Simulation summary

- W2Al (Fmmm, orthorhombic): PET-OMat-S (machine-learned potential) bulk modulus 212 GPa
- LaAl2SbO6 (P4/mmm, tetragonal), 1 + 1 superlattice: DFT-PBEsol bulk modulus 205 GPa